Computed values

the gas-phase reaction NiCl2(PMe3)2 → NiCl(PMe3)2 + Cl was studied in ωB97M(2)//PBE0-D3(BJ) (remark: a ground state's spin is unsure), where its bond strength as the dissociation enthalpy at T = 298 K equals 352.5 kJ/mol.
Within r2SCAN-D4//ωB97X-D3(BJ), the gas-phase dissociation MoO2Me → MoO2 + CH3 (remark: not checked against measurements) is found to have a bond strength (BDE, 0 K) of 2.90 eV.